We ran optB88-vdW//rev-vdW-DF2 on the dissociation of adsorbed CH3CCHC into adsorbed CH2CCHC and H on Ru(10-15) (remark: not checked against measurements) and found that its reaction energy with each species adsorbed separately is -0.08 eV.